First-principles data

With r2SCAN on r2SCAN+rVV10 geometries, we obtain for the 4-cation-layer rutile (P42/mnm) TiO2(110) slab in vacuum (2×1 cell, with 2 × (O replaced by 2 F) on each face per 38 Å² cell) (remark: not checked against measurements; these methods wrongly put other TiO2 phases below rutile) an energy relative to the bulk rutile (P42/mnm) phase and free HF and H2O at 0 K of -159.4 meV per cation.